Simulation summary

Q: What does DFT (PBEsol) give for the (10-10) surface of wurtzite AlP in P63mc (13.4 Å film) (remark: doubtful: it includes the strain energy of another functional's geometry)?
A: The surface energy is 0.88 J/m².

Task: estimate the GFN1-xTB (tight binding) result for InGa$_{2}$Al$_{3}$P$_{6}$ in Cm.
Answer: volume 22.4 Å³ per atom

Task: estimate the DFT (PBEsol) result for Y substituting for Al in ScGa2AlN4 in P-42m (1 in 4).
Answer: lattice constant a 4.638 Å, lattice constant c 4.554 Å, mean distance from the doped site to its 4 nearest neighbours 2.207 Å and change in volume per atom 3.437 %

Q: What does r2SCAN meta-GGA give for Si3N4 in I41/amd?
A: The lattice constant a is 5.467 Å and the lattice constant c is 7.731 Å.

Task: estimate the PBE+rVV10L result for the Al$_\text{Si}$ defect in GeSiO$_{4}$ in C2 (12.5% Al doping).
Answer: theoretical widest gap near the Fermi level 3.837 eV and theoretical gap between filled and empty levels 0.046 eV

Q: What does PBE+D3(BJ) give for a 2D sheet of MoAsBr in R3m (1 ML) (remark: doubtful)?
A: The ionization energy is 5.90 eV.

Measurements on the (110) surface of Pd (Fm-3m) find a work function of 5.2 eV (single crystal, (110) face, photoemission).
Task: estimate the optB88-vdW result for the face-centered cubic palladium (110) surface (d$_{slab}$ = 9.6 Å).
Answer: work function 5.19 eV

In the lab, Ni (Fm-3m) shows a mean surface energy of 2.28 J/m² (crystal-vapor).
Task: estimate the PET-OMat-S (machine-learned potential) result for the (311) surface of Ni in Fm-3m (9.5 Å film).
Answer: surface energy 2.46 J/m²